hybrid DFT (HSE06) gives the (100) surface of CsRbSb2S4 in C2 (19.7 Å film) a calculated bandgap of 2.6 eV.